Computed values

Compound, Space group, Case, Theory, Volume [Å³/atom]
monoclinic Ti2WHfO8, "Pm, no. 6", +1% biaxial strain in the (001) plane, PBEsol, 11.2
monoclinic SnBi2MnO6, "Cm, no. 8", -, SevenNet-0 (machine-learned potential), 15.3